Simulation summary

r²SCAN predicts that Bi1 F1 O2 Pb1 (space group Cm, monoclinic) has a ρ$_{calc}$ of 8.81 g/cc and a cohesive energy of 3.99 eV/atom.
vdW-DF3-opt2 gives Cl1 H1 Mg1 O1 (space group P2$_1$/m, monoclinic) a ρ$_{calc}$ of 2.28 g/cc and a signed distance to the hull of all other phases (positive above) of 6 meV atom⁻¹.
LDA predicts that TaCoP (space group Pnma) has a TDDFT reflectance at 58.4 nm of 37.7 %, a TDDFT reflectance at 30.4 nm of 1.75 %, a TDDFT absorption depth at 58.4 nm of 7.1 nm and a TDDFT absorption depth at 30.4 nm of 9.5 nm.
r²SCAN predicts that CsNi2As2 (space group C2/c) has an atomic volume of 23.1 A^3/atom.
PBE gives Ge1 Te1 Y2 (space group I4$_1$/amd, tetragonal) a ρ$_{calc}$ of 5.67 g/cc, a signed distance to the hull of all other phases (positive above) of 39 meV atom⁻¹, a cohesive energy of 4.81 eV/atom and a density of states at the Fermi energy of 0.16 per eV per atom.
r²SCAN+U gives Ag3CoF6 (space group C2/m) an atomic volume of 15.2 A^3/atom.
r²SCAN+U predicts that Ba1 Mn1 O5 Sr3 (space group Pmmn, orthorhombic) has a maximum local moment m$_{max}$ of 3.90 μB, a volume magnetization μ$_{0M}$ of 0.00 T and an energy of the lowest non-ferromagnetic order relative to the ferromagnetic state of -61.2 meV per magnetic atom.
PBE gives O4 S1 Sr1 (space group I4$_1$/a, tetragonal) a net magnetization of 0.00 μ_B/atom.